Simulation summary

| Formula | Space group | Case | Theory | Result |
|---|---|---|---|---|
| strontium lutetium tantalum oxide (Sr$_{2}$LuTaO$_{6}$) | Fm-3m, #225 | - | r2SCANh | magnetic moment 0.00 μB per atom |
| cesium iron chloride (Cs$_{2}$FeCl$_{5}$) | P4/mmm, #123 | transition: Néel | r2SCAN+U+rVV10 fit to orders, Monte Carlo | Néel temperature by the fit to orders 100 K |
| vanadium beryllium silicide (VBeSi) | P6$_{3}$/mmc, #194 | - | DFT (r2SCAN) | volume 11.3 Å³ per atom |
| thallium iridium fluoride (Tl$_{3}$IrF$_{6}$) | P-3m1, #164 | - | hybrid DFT (HSE06) | calculated least direct gap 3.24 eV |
| copper zinc antimonide (Cu$_{3}$ZnSb$_{2}$) | P-4m2, #115 | - | DFT (r2SCAN) | magnetic moment 0.00 μB per atom |
| sodium lithium oxide (NaLiO) | P4/nmm, #129 | - | DFT (r2SCAN) | electronic permittivity by r2SCAN 2.73 |
| potassium nickel aluminum oxide (KNi$_{2}$AlO$_{6}$) | Cm, #8 | - | r2SCAN+rVV10 | density 3.64 g/cm³; energy above competing phases 8 meV/atom; cohesive energy 4.94 eV/atom |
| intermetallic Zr$_{2}$Cu$_{3}$Al | P6$_{3}$/mmc, #194 | no spin | DFT (r2SCAN) | calculated band gap 0.00 eV |